First-principles data

- TiTaNbIr (space group F-43m): HSE density of states N(E) averaged over approximately EF ± 0.2 eV 0.662 states/eV per atom, avg. Fermi velocity vF 4.229 10⁵ m/s
- VRuP (space group F-43m): TASK hole effective mass mh* harmonically averaged over directions 0.700 mₑ
- TaW3 (space group P4/mmm): DFT-LDA density of states N(E) averaged over approximately EF ± 0.2 eV 0.369 states/eV per atom, avg. Fermi velocity vF 8.085 10⁵ m/s
- SrCaBi4O8 (space group Cm): PET-OMAD-S+D3(BJ) (machine-learned potential) lowest zone-center optical phonon frequency (negative if imaginary) 37.04 cm⁻¹
- ZrGa (space group P4/mmm): GGA-PBEsol ab-plane ρ × λ 7.699 10⁻¹⁶ Ω m², bulk resistivity × MFP, c direction 14.56 10⁻¹⁶ Ω m²
- CdHgC4N4S4 (space group I-4): r2SCAN+SOC E_form 0.11 eV per atom
- CdPb3S2Se2 (space group Pmm2): GGA-PBEsol calculated VBM–CBM gap 0.00 eV
- Ga5P4Sb (space group I-4m2), on the lattice of In5P4Sb: HISS calculated smallest direct gap 0.275 eV
- Ba3Bi2 (space group P-3m1): AFQMC E_coh 3.197 eV per atom
- W2RuNi (space group Pmm2): r²SCAN E_form 0.10 eV per atom
- RbScC2S6 (space group R-3): mBEEF (remark: doubtful) hole effective mass mh* harmonically averaged over directions 1.353 mₑ
- Mg6IrAg2 (space group P-3m1): r²SCAN atomic volume 18.3 A^3/atom
- Ti2WNi (space group Fm-3m), +1% uniaxial strain along [001]: HSE density of states N(E) averaged over approximately EF ± 0.2 eV 0.309 states/eV per atom, avg. Fermi velocity vF 3.864 10⁵ m/s, strain energy 1.087 meV per atom, uniaxial stress σ (positive in tension) 2.478 GPa
- Ag2SiS3 (space group Cc), -2% uniaxial strain along [010]: HISS atomic volume 21.2 A^3/atom
- Ga2SeTeS (space group Cc): BEEF-vdW atomic volume 27.6 A^3/atom
- GaAlAs2 (space group Pmm2): GGA-PBEsol K0 71 GPa
- ScInWO6 (space group P-31c): HSE calculated VBM–CBM gap 4.11 eV
- Au2CdSiSe2Te2 (space group C2): GGA-PBEsol atomic volume 26.0 A^3/atom
- In3Ga2AsP4 (space group Imm2): HSE calculated smallest direct gap 1.394 eV, hole effective mass mh* harmonically averaged over directions 0.189 mₑ
- VIr (space group Pmma): r²SCAN lowest zone-center optical phonon frequency (negative if imaginary) 58.81 cm⁻¹
- Ge4SeTe3 (space group Cmmm): HSE (remark: doubtful) hole effective mass mh* harmonically averaged over directions 0.025 mₑ
- SiGe (space group P6_3/mmc): r²SCAN atomic volume 17.8 A^3/atom
- Mg2Cd3O5 (space group I4/mmm): HSE calculated smallest direct gap 2.971 eV
- Zn5S2SeTe2 (space group R3m), +1.5% uniaxial strain along [1-100], other dimensions held: MACE-MPA-0+D3(BJ) (machine-learned potential) (remark: without LO-TO splitting) highest-frequency Γ mode without LO–TO splitting 306 cm⁻¹